Computed values

crystal, space group, system, method, result, observed
K3VSe4, I-43m, -, r2SCAN, computed minimum direct band gap 1.33 eV, -
CaEr2Hg6, P6/mmm, -, r2SCAN, V/N 23.6 A^3/atom, -
LaAc2Bi3Te2, I4/mmm, -, PBEsol, heat of formation -1.15 eV/atom, -
KHTe, Amm2, -, r²SCAN+rVV10, volumetric mass density 3.10 g/cm3; energy above the lowest-energy combination of other phases 90 meV/atom; cohesive energy Ec 2.51 eV/atom, -
Li7MgB7, P-6m2, -, r2SCAN, volumetric mass density 1.60 g/cm3; energy above the lowest-energy combination of other phases 45 meV/atom; cohesive energy Ec 3.92 eV/atom; D(EF) 0.15 per eV per atom, -
T2-MgAl2C2, -, -, r2SCAN, ε_static (polaron model input) 20.1, -
RbLiHfSe3, Cmcm, -, "r²SCAN+rVV10, averaged at 300 K", mean hole effective mass mh* 0.44 m₀, -
Mg4Ir7As6, Im-3m, -, PBEsol, PBEsol orientation-averaged coefficient of linear thermal expansion α at 300 K in the full quasiharmonic approximation 11.1 ppm/K; proportion of the expansion from γ > 0 modes offset by γ < 0 modes at 300 K in PBEsol 0.0 %, -
KPb2, Fd-3m, -, anisotropic Eliashberg theory in PBEsol, Tc (aniso. Eliashberg) 2.0 K, -
Li2CuP, F-43m, -, r²SCAN+rVV10, volumetric mass density 3.84 g/cm3; cohesive energy Ec 3.28 eV/atom, -
TiNbMo2, Fm-3m, -, r2SCAN, "RMS Fermi velocity vF,rms 5.67 10⁵ m/s", -
CuSi2P3, Imm2, -, "PBEsol, quasi-harmonic to first order", "average linear thermal expansion coefficient at 300 K (PBEsol) 4.3 ppm/K; average αL (PBEsol, 300–1000 K) 5.4 ppm/K; mode-averaged Grüneisen parameter at 300 K calculated with the PBEsol functional 0.69; (∂P/∂T)_V at 300 K from PBEsol 1.34 MPa/K", -
CaZn2Al2, I4/mmm, -, "r²SCAN, from the optical spectrum", intraband plasma frequency 6.37 eV, -
LuSeCl, Pmmn, -, derived from perturbation theory for the dielectric response (r²SCAN), partial birefringence ng − nm 0.161, -
zinc-blende BeO, -, temperature: 300, PBEsol, "largest eigenvalue of the κl tensor at 300 K (Peierls–Boltzmann equation, DFT-PBEsol) 426.17 W/(m K); PBEsol-BTE mean phonon thermal conductivity at 300 K neglecting phonon-isotope scattering 434.37 W/(m K); PBEsol-BTE ratio of four-phonon to total scattering for heat-transporting modes at T = 300 K 5 %; MFP above which phonons contribute half of κL at 300 K from the Boltzmann transport equation with PBEsol 106.1 nm; lattice thermal conductivity along the a axis at 300 K from the Boltzmann transport equation with the PBEsol functional 426.17 W/(m K); lattice thermal conductivity along the b axis at 300 K from the Boltzmann transport equation with PBEsol 426.17 W/(m K)", "BeO (bromellite, P63mc): thermal conductivity 370 W/(m K) (in the basal plane)"
Sr(SCN)2, C2/m, -, DD-r²SCANH with spin-orbit coupling, computed bandgap energy 5.82 eV, -
YInTe3, R3m, -, optB86b-vdW, computed minimum direct band gap 0.48 eV, -
RhAsS, Pmn21, -, r²SCAN+rVV10, magnetic moment per atom 0.00 μ_B/atom, -
K2BeFeF6, I4/mmm, -, r²SCAN+U, V/N 11.8 A^3/atom, -
Ge2P2S6, P21/c, -, r²SCAN+D4, total (electronic + ionic) dielectric constant 11.8, -
LuPd2Cd, P4/mmm, -, r2SCAN, magnetic moment per atom 0.00 μ_B/atom, -
Hg7Sb2, R-3, -, r²SCAN+rVV10, heat of formation 0.05 eV/atom, -
AgScTe2, P3m1, -, HSE06+D3, computed bandgap energy 1.08 eV, -
LiAu3, Pm-3m, -, r2SCAN, phonon-limited resistivity at 300 K along the most conductive direction (r2SCAN) 8.19 μΩ-cm; ρ_max/ρ_min over crystal directions in r2SCAN 1; Ziman resistivity ρe-ph at T = 77 K (r²SCAN) 1.71 μΩ-cm; r2SCAN phonon-limited TCR at 300 K 0.35 % per K; electron mean free time in the Drude model at 300 K 13.7 fs; r2SCAN plasma frequency 6.60 eV, -